DFT results

Task: estimate the PBEsol result for Li2MgPb (Fm-3m).
Answer: net magnetic moment μ 0.00 μB per atom

Task: estimate the r²SCAN result for Pr2HgO2 (I4/mmm, tetragonal) (remark: 4f moments left out).
Answer: net magnetic moment μ 0.00 μB per atom

Task: estimate the r²SCAN result for MgHf4N5 (I4/m, tetragonal).
Answer: net magnetic moment μ 0.00 μB per atom

Q: What does vdW-DF-cx give for Ca18Ga18TeSe17S27 (P3m1, trigonal)?
A: The net magnetic moment μ is 0.00 μB per atom.

Task: estimate the r2SCAN0 result for YHf7O16 (Fm-3m, cubic).
Answer: net magnetic moment μ 0.00 μB per atom

Q: What does r²SCAN give for KC4O3N2H4I (P2_1/c, monoclinic)?
A: The net magnetic moment μ is 0.00 μB per atom.

Q: What does r2SCAN+rVV10 give for Y2Mg3In3 (Pmmm, orthorhombic)?
A: The net magnetic moment μ is 0.00 μB per atom.

Task: estimate the r²SCAN result for Sc5AsTe5 (C2/m, monoclinic).
Answer: net magnetic moment μ 0.00 μB per atom

Q: What does HSE06 give for Ti2GeO6 (Ibam, orthorhombic)?
A: The net magnetic moment μ is 0.00 μB per atom.

Task: estimate the r²SCAN result for Hf15AgSi16 (Cm).
Answer: net magnetic moment μ 0.00 μB per atom

Q: What does HSE06+D3 give for SrYScTe4 (Pnma, orthorhombic)?
A: The net magnetic moment μ is 0.00 μB per atom.

Task: estimate the r²SCAN result for NbW8 (I4/mmm, tetragonal).
Answer: net magnetic moment μ 0.00 μB per atom

Task: estimate the r²SCAN result for CoTi2S4 (C2/m, monoclinic).
Answer: net magnetic moment μ 0.00 μB per atom

Task: estimate the r²SCAN result for Sc3Tc (P63/mmc).
Answer: net magnetic moment μ 0.00 μB per atom

Task: estimate the r2SCANh result for ZrGe11N16 (Pm, monoclinic).
Answer: net magnetic moment μ 0.00 μB per atom

Q: What does r²SCAN give for Nb2Mn3Si (P6_3/mmc, hexagonal) (remark: the magnetic order is undecided)?
A: The net magnetic moment μ is 0.00 μB per atom.